GGA-PBEsol gives triclinic ordered Hg0.25Zn0.75Se0.625S0.125Te0.25 [No. 1] (pair in the far arrangement) a calculated gap between filled and empty levels of 0.181 eV.

GGA-PBEsol predicts that the Cu_V defect in vanadium aluminium carbide MAX phase (1 of 16 replaced) has a substitution energy of 2.6 eV.

r²SCAN gives a trigonal Po3Ra2Sr(10-10) slab [No. 164] (4.4 Å thick film) an ionization energy of 4.4 eV.

r²SCAN gives a slab cut parallel to the (101) plane of SbSc2 (thickness ≈ 7 Å, Y substituted for the outermost Sc) a work function of 3.1 eV.

HSE predicts that the Ti_i (q = 0) defect in rhombohedral C5Ti4Zr2 [No. 166] (33-atom supercell, referenced to the pure elements) (remark: doubtful: it includes the strain energy of another functional's geometry) has a formation energy of 1.8 eV.

PBEsol+DMFT predicts that Ru substituting for Cu in CuAlTe2 [I-42d] (1 in 8) has a largest lasting moment of a d shell in the paramagnet of 2.352 μB and a largest instantaneous moment of a d shell of 2.513 μB.

EAM (force field) gives monoclinic Co2Ni3Pt4 [No. 12] an elastic Debye temperature of 274.9 K.

LDA gives the (10-10) surface of TiMoN2 [P-3m1] (7.4 Å film) a density of states within about 0.2 eV of the Fermi level of 0.567 states/eV per atom.

HSE predicts that monoclinic As2BaMnO8 [No. 12] (remark: not the ground state) has a lattice constant a of 8.186 Å, a lattice constant b of 5.324 Å, a lattice constant c of 7.787 Å, a density of 4.613 g/cm³, a mean distance to the nearest neighbour of 1.782 Å and a β of the conventional cell of 94.22 °.

HSE gives the V_Sr (q = 0) defect (site 2 of 2) in tetragonal ordered Sr4As0.5P2.5 [No. 82] (28-atom supercell, referenced to the pure elements) (remark: doubtful: it includes the strain energy of another functional's geometry) a formation energy of 4.4 eV.

BEEF-vdW predicts that the Cl_N defect in trigonal In3N2Y9 [No. 164] (1 of 4 replaced) has a density of states within about 0.4 eV of the Fermi level of 0.752 states/eV per atom.

r²SCAN+rVV10 predicts that the Au_Ni defect in cubic GaNi4Sc [No. 216] (1 of 16 replaced) has a density of states within about 0.4 eV of the Fermi level of 0.733 states/eV per atom.

GGA-PBEsol gives the As_Te defect (site 2 of 3) in triclinic Pb6SSe2Te3 [No. 1] (1 of 6 replaced) a calculated widest gap near the Fermi level of 0.227 eV and a calculated gap between filled and empty levels of 0.000 eV.

LDA predicts that the V_Cd (q = 0) defect (next to 1 S and 3 Te) in monoclinic ordered Cd0.25Zn0.75S0.25Te0.75 [No. 6] (32-atom supercell, referenced to the pure elements) (remark: doubtful: it includes the strain energy of another functional's geometry) has a formation energy of 2.4 eV.

GGA-PBEsol predicts that monoclinic cesium trichlorostannate has a shortest distance between two atoms of 2.517 Å.

PBEsol+DMFT predicts that tetragonal LaMnNP [No. 129] has a largest lasting moment of a d shell in the paramagnet of 1.085 μB and a largest instantaneous moment of a d shell of 2.131 μB.

PET-OMat-S (machine-learned potential) gives a monoclinic ordered In0.25Ga0.25Al0.5N(0 1 0) slab [No. 12] (4.5 Å thick film) a surface energy of 2.1 J/m2.

GGA-PBEsol gives a TiAl3-type Pt3V(1 0 0) slab (3.8 Å thick film) a surface energy of 2.5 J/m2.

r²SCAN+rVV10 predicts that rhombohedral ordered Ba0.5Sr0.375Ca0.125Te [No. 166] (remark: doubtful: it includes the strain energy of another functional's geometry) has an energy of mixing from BaSrTe2 and BaCaTe2 in the R-3m structure of 3.774 meV/atom.

SOGGA predicts that tetragonal AlIr2TiY [No. 119] has a density of states within about 0.2 eV of the Fermi level of 0.738 states/eV per atom.

r²SCAN predicts that monoclinic Mo5Nb2TaW [No. 8] has a formation energy of -0.1 eV/atom.

CAM-B3LYP predicts that half-Heusler BiGdNi has a calculated widest gap near the Fermi level of 2.329 eV, a calculated gap between filled and empty levels of 2.329 eV and a largest spin moment on one atom of 7.072 μB.

TPSSh gives triclinic AgAuIn2Mg2Te6 [No. 1] (remark: doubtful: it includes the strain energy of another functional's geometry) an energy of mixing from MgAgInTe3 and MgAuInTe3 in the Cm structure of 0.738 meV/atom.

r²SCAN+rVV10 predicts that a nanosheet of rhombohedral I6In2Zr [No. 148] (4-layer stack) has an ionization energy of 5.7 eV.

GGA-PBEsol gives tetragonal BaMg [No. 123] (remark: doubtful: the k-mesh, or the interpolation on it, may be too coarse) a lattice constant a of 4.294 Å and a lattice constant c of 4.256 Å.

r²SCAN predicts that Hf4Ag3PdCu4 [I4mm] has a calculated band gap of 0.0 eV.

GGA-PBEsol predicts that PtPdCu2 [Fm-3m] has a bulk modulus of 206 GPa.

r²SCAN gives the (100) surface of CdSnZn2Te4 [I-4] (9.8 Å film) a calculated band gap of 1.0 eV.

r²SCAN gives a trigonal Al2GaP3(10-10) slab [No. 157] (5.8 Å thick film) an ionization energy of 6.0 eV.

WC gives the (101) surface of MgSc4Zr [P4/mmm] (12.4 Å film) a density of states within about 0.2 eV of the Fermi level of 1.625 states/eV per atom.

HSE predicts that the V_Pt (q = 0) defect (next to 10 Pt and 2 Sc) in cubic Pt7Sc [No. 225] (32 atoms per supercell) has a density of states within about 0.4 eV of the Fermi level of 0.702 states/eV per atom.

r²SCAN+SOC gives a tetragonal Ag7Al(1 0 0) slab [No. 139] (8.1 Å thick film) a density of states within about 0.2 eV of the Fermi level of 0.339 states/eV per atom.